DFT results

When the reaction Ru(EtCp)2 → C14H17Ru* + H* (by C-H scission; Ru(EtCp)2 = bis(ethylcyclopentadienyl)ruthenium) at a full inhibitor layer of trichloro(propyl)silane (bound by Si(nPr)Cl3 → SiC3H7Cl* + 2 Cl*; 1.3 per nm²) on clean Ru(0001) (supercell area of 1.57 nm²) is calculated with rev-vdW-DF2//r2SCAN+rVV10 (remark: not checked against measurements; from a constrained structure, not a true saddle; the inhibitors move aside, over an unknown barrier), the transition-state energy referenced to the reactants at infinite separation is -0.68 eV, the activation barrier relative to the adsorbed state is 0.65 eV and the change in transition-state energy due to the inhibitor (inhibited − uninhibited, most favorable site on each) is 1.15 eV. When the reaction Si-Si + H2O → Si-OH + H-Si of one molecule with one Si-Si bond in hydrogenated silicon-rich silicon nitride (SRN, a-SiN:H, H atomic fraction 13%) represented by Si52N56H16 (one 2.26 Å bond screened for low saddle-point energy, nearest neighbours 3 N plus 1 Si for the attacked Si and 3 N plus 1 Si for the leaving Si, whose remaining bonds lie 96°, 109° and 122° from this one) is calculated with rev-vdW-DF2 on r2SCAN+rVV10 geometries (remark: barely checked against measurements; the glass is a bond-switching model; probably about 0.2 eV too low, to judge by coupled cluster on molecules; the highest of 2 saddles), the saddle-point energy (isolated molecule + pristine glass taken as zero) is 0.83 eV and the ETS − E(lowest state of the molecule beside the bond) is 1.36 eV. When the reaction Hf(NMe2)4 → C8H23HfN4* + H* (by C-H scission, with the H going to the surface's O; Hf(NMe2)4 = tetrakis(dimethylamido)hafnium) on (2×1) oxygen-covered Mo(110) surface (½ ML in threefold sites) (supercell area of 1.12 nm²) is calculated with RPBE//r2SCAN+rVV10 (remark: r2SCAN+rVV10 missed its lab check on barriers; crowded by its periodic images; other bonds change too), the transition-state energy referenced to the reactants at infinite separation is 2.01 eV. We ran rev-vdW-DF2//r2SCAN+rVV10 on the reaction Ru(EtCp)(dmpd) → Ru(dmpd)* + EtCp* (Ru(EtCp)(dmpd) = (2,4-dimethylpentadienyl)(ethylcyclopentadienyl)ruthenium) at a full inhibitor layer of butanal (bound by butanal → C4H7O* + ½ H2; 5.6 per nm²), less one molecule per cell, on clean (100)-oriented TiN surface (supercell area of 1.78 nm²) (remark: not checked against measurements; a structure isn't fully relaxed; a surface atom is drawn up, over an unknown barrier; from a constrained structure, not a true saddle; its electronic state is in doubt) and found that its transition-state energy referenced to the reactants at infinite separation is 6.49 eV, its activation barrier relative to the adsorbed state is 7.07 eV and its change in transition-state energy due to the inhibitor (inhibited − uninhibited, most favorable site on each) is 5.87 eV.